Simulation summary

r2SCAN run on Zr4Ni3Pt [Pmm2] finished: unscreened free-carrier plasma energy ħω_p = 3.50 eV, smallest eigenvalue of the unscreened plasma frequency tensor = 3.12 eV, lowest plasmon energy = 14.74 eV, fraction of incident sunlight absorbed by an opaque specimen = 41 %, luminous transmittance T_lum for a 10 nm thin film = 23 %, hyperbolic spectral bandwidth Δ(ħω) = 0.00 eV
r2SCAN run on ScZr₃Sb₂ [I4mm, No. 107] finished: unscreened free-carrier plasma energy ħω_p = 3.50 eV, smallest eigenvalue of the unscreened plasma frequency tensor = 2.51 eV, lowest plasmon energy = 16.88 eV, −ε_1/ε_2 at 633 nm = 0.14, fraction of incident sunlight absorbed by an opaque specimen = 46 %, luminous transmittance T_lum for a 10 nm thin film = 33 %
r2SCAN run on Pd5Ga2Sn [I4/mcm] finished: unscreened free-carrier plasma energy ħω_p = 4.82 eV, smallest eigenvalue of the unscreened plasma frequency tensor = 4.35 eV, fraction of incident sunlight absorbed by an opaque specimen = 40 %, luminous transmittance T_lum for a 10 nm thin film = 23 %, hyperbolic spectral bandwidth Δ(ħω) = 0.00 eV, mean ε2 over 800–2500 nm (interband only, no Drude term) = 29
r2SCAN run on GdAu₂Si₂ [I4/mmm, No. 139] finished: unscreened free-carrier plasma energy ħω_p = 4.61 eV, smallest eigenvalue of the unscreened plasma frequency tensor = 4.32 eV, lowest plasmon energy = 15.34 eV, fraction of incident sunlight absorbed by an opaque specimen = 45 %, luminous transmittance T_lum for a 10 nm thin film = 23 %, hyperbolic spectral bandwidth Δ(ħω) = 0.00 eV
r2SCAN run on EuGe [Cmcm, No. 63] finished: unscreened free-carrier plasma energy ħω_p = 2.44 eV, smallest eigenvalue of the unscreened plasma frequency tensor = 1.77 eV, lowest plasmon energy = 12.90 eV, fraction of incident sunlight absorbed by an opaque specimen = 61 %, luminous transmittance T_lum for a 10 nm thin film = 37 %, hyperbolic spectral bandwidth Δ(ħω) = 0.00 eV
r2SCAN run on Mg2Au3Sn [P4/mmm] finished: unscreened free-carrier plasma energy ħω_p = 6.27 eV, smallest eigenvalue of the unscreened plasma frequency tensor = 5.35 eV, lowest plasmon energy = 10.71 eV, −ε_1/ε_2 at 633 nm = 1.4, fraction of incident sunlight absorbed by an opaque specimen = 21 %, luminous transmittance T_lum for a 10 nm thin film = 18 %
r2SCAN run on Ni₂PdPt [P4/mmm, No. 123] finished: unscreened free-carrier plasma energy ħω_p = 6.85 eV, smallest eigenvalue of the unscreened plasma frequency tensor = 6.72 eV, −ε_1/ε_2 at 633 nm = 0.77, fraction of incident sunlight absorbed by an opaque specimen = 26 %, luminous transmittance T_lum for a 10 nm thin film = 21 %, hyperbolic spectral bandwidth Δ(ħω) = 0.00 eV
r2SCAN run on Sm₅Ga₃ [P4/ncc, No. 130] finished: unscreened free-carrier plasma energy ħω_p = 1.59 eV, lowest plasmon energy = 13.09 eV, −ε_1/ε_2 at 633 nm = 0.48, fraction of incident sunlight absorbed by an opaque specimen = 43 %, luminous transmittance T_lum for a 10 nm thin film = 37 %, hyperbolic spectral bandwidth Δ(ħω) = 0.00 eV